1. tetragonal KAlTe2 in No. 140, +2% isotropic strain within the (001) plane: GGA-PBEsol unit-cell parameter a 8.675 Å, cell parameter along the c axis 6.864 Å, ρ_calc 4.131 g/cm^3, mean NN distance 2.849 Å, shortest center-to-vertex distance in the Al coordination polyhedron 2.655 Å, longest Al bond length in the first coordination shell 2.655 Å
2. monoclinic MgZn3SSe3 in No. 6, -2% isotropic strain within the (001) plane: r²SCAN longest S bond length in the first coordination shell 2.454 Å, out-of-plane strain normal to (001) 2.362 %
3. tetragonal HfCoPtSi2 in No. 119: r²SCAN DOS at E_F 0.506 states/eV per atom
4. orthorhombic Ti2TaVSi4 in No. 47: revTPSS mean atomic volume 14.1 Å³/atom